Calculated properties

FeCo2Ni [R3m] was studied in PET-OMat-S (machine-learned potential), where its volume equals 11.0 Å³/atom.